DFT results

r2SCAN gives monoclinic Ba2GeP2 [P21/c] a volume of 30 Å³/atom.

the study of adsorption in HSE06 (starting from r2SCAN+rVV10's structures) predicts that the (001) surface of orthorhombic Sr2Si [Pnma] (remark: at this coverage) has an adsorption energy of C by HSE06 of 3.11 eV.